Pd6Cu2B (Fm-3m, no. 225) (under biaxial strain of +3% in the (001) plane) was studied in HSE06, where its computed VBM–CBM gap equals 0.00 eV.
Within PBEsol, Co3Ni2 (P4/mmm, no. 123) (under biaxial strain of +0.75% in the (110) plane) is found to have a DOS within ~0.2 eV of EF of 1.111 states/eV per atom, an electron spin polarization in an energy window around EF of -72.44 %, a maximum spin magnetic moment on a single atom of 1.724 μB, a strain energy of 0.983 meV/atom and a mean in-plane stress (negative in compression) of 2.030 GPa.
Within PBEsol, LaCoSiP (P4/nmm) is found to have a formation energy from the elements of -0.97 eV per atom.
Within SevenNet-l3i5 (machine-learned potential), Sr2Ta2O7 (Cmc21) (-1.5% uniaxial strain along [010]) is found to have a strain energy of 1.486 meV/atom and a tension-positive uniaxial stress of -1.972 GPa.
Within PBEsol, UPd2Sn2 (I4/mmm, no. 139) is found to have a net spin moment of 0.00 Bohr magnetons per atom.
Pt2GeSn (Fdd2, no. 43) was studied in MACE-MPA-0 (machine-learned potential), where its compression modulus equals 123 GPa.
KSbF6 (Fm-3m, no. 225) was studied in SevenNet-0 (machine-learned potential), where its compression modulus equals 7 GPa.
Ba3ZrTi2O9 (P-3m1, no. 164) was studied in r2SCAN (remark: doubtful: it includes the strain energy of another functional's geometry), where its formation energy from the elements equals -3.51 eV per atom.